First-principles data

Formula; Space group; Case; Functional; Remark; Surface energy γ [J/m2]; expt.
NaYbS2 (sodium ytterbium sulfide); R-3m; (11-20) facet, 5.8 Å film; PET-OMat-S (machine-learned potential); -; 0.90; -
In2Te5; I4/m; (100) surface, 8.0 Å film; SevenNet-l3i5 (machine-learned potential); -; 0.06; -
ZrSi2 (zirconium silicide); Cmcm; (001) facet, 3.7 Å film; r2SCAN meta-GGA; doubtful: it includes the strain energy of another functional's geometry; 1.61; -
intermetallic TaW; Cmmm; (100) facet, 8.0 Å film; GGA-PBE; doubtful: it includes the strain energy of another functional's geometry; 3.42; -
Ge1 S1 Se1 Sn1; R3m; (11-20) facet, 6.0 Å film; PET-OMAD-S (machine-learned potential); -; 0.49; -
rock-salt SrTe; Fm-3m; (110) facet, 7.1 Å film; MACE-MPA-0 (machine-learned potential); -; 0.63; -
pyrite-type PtSb2; Pa-3; (001) surface, 6.5 Å film; GGA-PBE; -; 0.68; -
CoNiSi4 (cobalt nickel silicide); R-3m; (11-20) facet, 5.7 Å film; WC; doubtful: it includes the strain energy of another functional's geometry; 1.89; -
L10 NiFe; -; (110) facet, 7.1 Å film; GGA-PBE; -; 2.37; -
intermetallic Ir2Pd; I4/mmm; (100) facet, 6.9 Å film; GGA-PBE; -; 2.46; -
ZrO2; Pnma; (010) surface, 6.0 Å film; MACE-MPA-0 (machine-learned potential); -; 0.52; ZrO2 (amorphous): mean surface energy 0.5 J/m² (surface in air, drop solution calorimetry)
In2AlPSb2; P3m1; (11-20) surface, 4.4 Å film; GGA-PBEsol; -; 0.35; -